Computed values

| compound | symmetry | system | theory | result |
|---|---|---|---|---|
| SrPtAl2Si | I4mm | - | HSE06 | density of states N(E) averaged over approximately EF ± 0.2 eV 0.289 states/eV per atom |
| Fe3Ni7(110) surface | C2/m | 13.4 Å thick | r²SCAN | density of states N(E) averaged over approximately EF ± 0.2 eV 0.656 states/eV per atom; near-EF spin polarization -61.87 %; largest atomic spin magnetic moment 3.321 μ_B |